formula, symmetry, theory, calculated spin-orbit-corrected G0W0 minimum direct gap [eV], calculated difference between the direct and fundamental band gaps (G0W0+SOC) [eV]
Ag15Hg(AsO4)(SO4)3Te4, R3, G0W0 from r2SCAN (with r2SCAN's spin-orbit coupling added), 1.27, 0.06